Calculated properties

compound & case & method & remark & result \\
\hline
reaction star-C4* → CCC* + C* on Si-terminated C54-TiSi2(111) & star-C4: three bare carbon atoms around a fourth & rev-vdW-DF2 & not checked against measurements; the surface itself rearranges & reaction energy at infinite separation of the adsorbed species -0.11 eV \\
splitting of chemisorbed Ti(CH3)Cl into adsorbed Ti(CH3) and a chlorine adatom on Al-terminated Al3Ti(110) & - & rev-vdW-DF2 & this method puts whole depositions too far uphill & reaction energy at infinite separation of the adsorbed species 0.88 eV \\
non-crystalline HfO2 & reaction Hf-O + HCl → Hf-Cl + H-O of one molecule with one Hf-O bond, at one 2.1 Å bond picked as typical, with the attacked Hf bonded to 7 O, and the leaving O to 3 Hf at angles of 110° and 118° to the bond & PBE0-D3(BJ) on r2SCAN+rVV10 geometries & the same calculation in r2SCAN+rVV10 missed its lab check on reaction energies; a learned potential made the glass; other bonds change too; the search is unsure in glasses with a metal; the molecule falls apart with no barrier; the attacked bond doesn't fully break & E(product) − E(empty glass) − E(free molecule) 1.40 eV \\
clean Co(0001) & reaction Ru(tmm)(CO)3 → C7H5O3Ru* + H* (by C-H scission; Ru(tmm)(CO)3 = tricarbonyl(trimethylenemethane)ruthenium) at a full inhibitor layer of 3-hexyne (bound by hexyne → C6H9* + ½ H2; 3.4 per nm²), less one molecule per cell,, 1.47 nm² cell & r2SCAN+rVV10 & not checked against measurements; the reference layer relaxed to a lower form & reaction energy from the separated reactants to the adsorbed products -0.45 eV \\
dissociation of adsorbed Si2Cl6 into adsorbed SiCl2SiCl3 and Cl on O-covered, Si-terminated tetragonal MoSi2(112) (9.7 O nm⁻²) & 1.24 nm² cell & r2SCAN+rVV10//rev-vdW-DF2 & not checked against measurements; the surface itself rearranges; the layer rearranges into a lower form than its reference; the layer has a lower arrangement that the search missed; the search may have missed a lower arrangement of the layer; may include a further rebuilding of the surface & reaction energy at infinite separation of the adsorbed species -1.19 eV \\
the reaction CH3N(CH2)NH2* → CH3NCH2* + NH2* on Mo/N-terminated β-Mo2N(001) & - & rev-vdW-DF2 & not checked against measurements & reaction energy at infinite separation of the adsorbed species -1.97 eV \\
conversion of Ir(CH2CHCH2)3* + H* into Ir(CH2CHCH2)2* + CH3CHCH2* on the Si-terminated IrSi(011) slab (bulk cell with b < a < c) & - & r2SCAN+rVV10//rev-vdW-DF2 & this method puts whole depositions too far uphill & reaction energy at infinite separation of the adsorbed species -1.86 eV \\
OH-terminated amorphous InGaZnO4 (6.9 OH nm⁻²) & reaction [C4H9S]* + HfCl4 → Cl* + [C4H9S]HfCl3 at a full inhibitor layer of butanethiol (bound by BuSH + OH* → C4H9S* + H2O; 5.2 per nm²), less one molecule per cell,, 1.16 nm² cell & HSE06-D3(BJ)//r2SCAN+rVV10 & not checked against measurements; one patch of a glass that a learned potential made; the slab has a lower form & reaction energy from the separated reactants to the separated products 0.64 eV \\
non-crystalline Ga2O3 & reaction Ga-O + H2O → Ga-OH + H-O of one molecule with one Ga-O bond, at one 1.82 Å bond picked as typical, with the attacked Ga bonded to 4 O, and the leaving O to 3 Ga at angles of 119° and 133° to the bond & PBE0-D3(BJ) on r2SCAN+rVV10 geometries & the same calculation in r2SCAN+rVV10 missed its lab check on reaction energies; a learned potential made the glass; other bonds change too; the search is unsure in glasses with a metal; the attacked bond doesn't fully break & E(product) − E(empty glass) − E(free molecule) -0.15 eV \\
OH-terminated amorphous SiO2 (4.1 OH nm⁻²) & reaction O-H* + Hf(OtBu)4 → O-Hf(OtBu)3* + tBuOH (Hf(OtBu)4 = tetrakis(tert-butoxo)hafnium) at a full inhibitor layer of butylphosphonic acid (bound by BuPO3H2 + OH* → PC4H10O3* + H2O; 3.4 per nm²), less one molecule per cell,, 1.45 nm² cell & r2SCAN+rVV10 & not checked against measurements; one patch of a glass that a learned potential made; the separated products may be too high; the slab has a lower form & reaction energy from the separated reactants to the separated products 0.23 eV \\
amorphous Si3N4 with 4.3 NH2 and 4.3 NH per 100 Å² of surface & reaction [C2H3O2]* + Mo(cht)(CO)3 → [C2H3O2]Mo(cht)(CO)2* + CO (Mo(cht)(CO)3 = tricarbonyl(cycloheptatriene)molybdenum) at a full inhibitor layer of acetic acid (bound by AcOH + NH2* → C2H3O2* + NH3; 4.3 per nm²), less one molecule per cell,, 1.16 nm² cell & rev-vdW-DF2//r2SCAN+rVV10 & not checked against measurements; its edge-sharing tetrahedra may be unusually reactive; one patch of a glass that a learned potential made; the slab has a lower form & reaction energy from the separated reactants to the adsorbed products 0.37 eV \\
SiH2F(a) → SiH2(a) + F(a) on CoSi(100)-Co/Si & - & RPBE//rev-vdW-DF2 & not checked against measurements & reaction energy at infinite separation of the adsorbed species 0.34 eV \\
reaction Ru(C6H6)(chd)* + O* → Ru(C6H6)* + cyclo[CH(O)CH2CH2CHCHCH]* on Ru(0001) & chd: 1,3-cyclohexadiene & optB88-vdW//rev-vdW-DF2 & this method puts whole depositions too far uphill & reaction energy at infinite separation of the adsorbed species -1.50 eV \\
splitting of chemisorbed Ni(CH2CHCH2)2 into adsorbed Ni(CH2CHCH2)(CH2CHCH) and a hydrogen adatom on Si-terminated NiSi2(111) & - & rev-vdW-DF2 & this method puts whole depositions too far uphill & reaction energy at infinite separation of the adsorbed species 0.16 eV \\
clean Mo(110) & reaction MeSH → SMe* + H* (by S-H scission; MeSH = methanethiol), 1.12 nm² cell & RPBE//r2SCAN+rVV10 & not checked against measurements & reaction energy from the separated reactants to the adsorbed products -2.41 eV \\
loss of one I atom from adsorbed Al(C2H5)2I to the surface, forming Al(C2H5)2* and I*, on Al-terminated CuAl2(001) (θ phase) & - & RPBE//rev-vdW-DF2 & this method puts whole depositions too far uphill & reaction energy at infinite separation of the adsorbed species 0.28 eV \\
borosilicate glass with four B to 15 Si (modelled as Si30B8O72) & reaction B-O + H2O → B-OH + H-O of one molecule with one B-O bond, at one 1.37 Å bond picked for a low transition state, with the attacked B bonded to 3 O, and the leaving O to 1 B and 1 Si at an angle of 124° to the bond & r2SCAN+rVV10 & this method missed its lab check on reaction energies; the glass is a bond-switching model & E(product) − E(empty glass) − E(free molecule) -0.68 eV \\
otherwise clean Si(001)-(2×1) with rebonded SB step edges & reaction CH3* + H* → CH4(g) (recombinative desorption) at two neighbouring rebonded atoms at a step's foot (Si-CH3 and Si-H), 4.73 nm² cell & HSE06-D3(BJ)//r2SCAN+rVV10 & not checked against measurements; a structure isn't fully relaxed; its electronic state is in doubt; other bonds change too; the steps were kept buckled, though a level form with spins is lower in some methods & energy of reaction to the separated products 2.01 eV; ΔEr to the adsorbed product state, prior to desorption 1.78 eV \\
hydroxylated m-ZrO2(-111) slab carrying 4.5 bridging OH per nm² & reaction O-H* + Mo(NtBu)2(NMe2)2 → O-Mo(NtBu)(NHtBu)(NMe2)2* (Mo(NtBu)2(NMe2)2 = bis(tert-butylimido)bis(dimethylamido)molybdenum), 1.33 nm² cell & rev-vdW-DF2//r2SCAN+rVV10 & not checked against measurements; the product is barely a minimum & reaction energy from the separated reactants to the adsorbed products -1.40 eV \\
reaction Ir(Cp)* + O* → Ir* + cyclo[CH(O)CHCHCHCH]* on Ir(111) & - & rev-vdW-DF2 & this method puts whole depositions too far uphill & reaction energy at infinite separation of the adsorbed species 1.01 eV \\
CH3CHCHC(CH3)O(a) → CH3CCHC(CH3)O(a) + H(a) on IrAl(110)-Al/Ir & - & r2SCAN+rVV10//rev-vdW-DF2 & not checked against measurements & reaction energy at infinite separation of the adsorbed species -0.22 eV \\
non-crystalline Si2N2O & reaction Si-O + H2 → Si-H + H-O of one molecule with one Si-O bond, mean over 3 typical bonds & r2SCAN+rVV10 & this method missed its lab check on reaction energies; a learned potential made the glass; at some sites the attacked bond doesn't fully break & E(product) − E(empty glass) − E(free molecule) 2.08 eV \\
amorphous carbon-doped silicon oxide (SiCOH) with a methyl/Si molar ratio of one third (represented by Si30C10O55H30) & reaction Si-O + HCl → Si-Cl + H-O of one molecule with one Si-O bond, at one 1.62 Å bond picked for a low transition state, with the attacked Si bonded to 4 O, and the leaving O to 2 Si at an angle of 122° to the bond & r2SCAN on r2SCAN+rVV10 geometries & the same calculation in r2SCAN+rVV10 missed its lab check on reaction energies; the glass is a bond-switching model & E(product) − E(empty glass) − E(free molecule) 0.46 eV \\
reaction Rh(Me-amd)(CO)2* → Rh(CO)2* + Me-amd* on Al/Rh-terminated RhAl(110) & Me-amd: N,N'-dimethylacetamidinate & r2SCAN+rVV10//rev-vdW-DF2 & this method puts whole depositions too far uphill & reaction energy at infinite separation of the adsorbed species -0.75 eV \\
OH-terminated amorphous Ta2O5 (4.7 OH nm⁻²) & reaction [C5H7O2]* + MoCl5 → Cl* + [C5H7O2]MoCl4* at a full inhibitor layer of acetylacetone (enol) (bound by Hacac + OH* → C5H7O2* + H2O; 3.1 per nm²), less one molecule per cell,, 1.27 nm² cell & HSE06-D3(BJ)//r2SCAN+rVV10 & not checked against measurements; in the adsorbed product the ligand only bridges to the surface; one patch of a glass that a learned potential made; the slab has a lower form & reaction energy from the separated reactants to the adsorbed products -1.03 eV \\
CH3CO* → CH3C* + O* on Pt(111) & - & rev-vdW-DF2 & not checked against measurements & reaction energy at infinite separation of the adsorbed species 0.32 eV \\
CH2CHCO* → CH2CCO* + H* on Rh(111) & - & r2SCAN+rVV10//rev-vdW-DF2 & not checked against measurements; the slab's lower magnetic state isn't used & reaction energy at infinite separation of the adsorbed species 0.27 eV \\
OH-terminated amorphous Al2O3 (7.2 OH nm⁻²) & reaction O-H* + MoCl5 → O-MoCl4* + HCl at a full inhibitor layer of ethanol (bound by EtOH + OH* → C2H5O* + H2O; 5.4 per nm²), 1.11 nm² cell & rev-vdW-DF2//r2SCAN+rVV10 & not checked against measurements; one patch of a glass that a learned potential made; the slab has a lower form & reaction energy from the separated reactants to the separated products -0.04 eV \\
bare TiN(100) & reaction Mo(PhEt)2 → C16H19Mo* + H* (by C-H scission, on the surface's metal atoms; Mo(PhEt)2 = bis(ethylbenzene)molybdenum) at a full inhibitor layer of ethanol (bound by EtOH → C2H5O* + ½ H2; 6.7 per nm²), 1.78 nm² cell & rev-vdW-DF2//r2SCAN+rVV10 & not checked against measurements; other bonds change too & reaction energy from the separated reactants to the adsorbed products 2.11 eV \\
the reaction Ti(C2H5)I3* + H* → TiI3* + C2H6* on Al-terminated γ-TiAl(110) & - & optB88-vdW//rev-vdW-DF2 & this method puts whole depositions too far uphill & reaction energy at infinite separation of the adsorbed species -0.04 eV \\
bare Cu(111) & reaction IiPr → C9H15N2* + H* (by C-H scission; IiPr = 1,3-diisopropylimidazol-2-ylidene), 1.48 nm² cell & rev-vdW-DF2//r2SCAN+rVV10 & not checked against measurements & E(adsorbed products) − E(separated reactants), with the surface annealed -1.18 eV \\
amorphous MoO3 with 4.1 × 10¹⁴ OH/cm² (model of Mo native oxide) & reaction O-H* + MoO2(acac)2 → O-MoO2(acac)* + Hacac (MoO2(acac)2 = bis(acetylacetonato)dioxomolybdenum), 1.46 nm² cell & rev-vdW-DF2//r2SCAN+rVV10 & not checked against measurements; one patch of a glass that a learned potential made & reaction energy from the separated reactants to the adsorbed products -0.99 eV \\